Computed values

1. GaGe2Sb (space group Pmma): r²SCAN+rVV10 atomic volume 25.7 Å3/atom
2. In2MoO6 (space group Pbcn): r2SCAN meta-GGA atomic volume 12.4 Å3/atom
3. Ti4Cu8In3Al (space group Pm-3m): r2SCAN meta-GGA atomic volume 14.5 Å3/atom
4. Zn2MoO5 (space group Ama2, No. 40): r2SCAN meta-GGA atomic volume 12.2 Å3/atom